Formula; Functional; Result
R-3 MgPdF6(01-12) on P63mc AlN(11-20); r2SCAN+rVV10 with HSE06 band edges; "valence band step from AlN to MgPdF6 -1.85 eV; conduction band step from AlN to MgPdF6 -3.26 eV"
HfSSe/InSe van der Waals heterostructure; HSE06 with r2SCAN's spin-orbit shift; "calculated bandgap of InSe 2.388 eV; calculated bandgap of HfSSe 1.411 eV"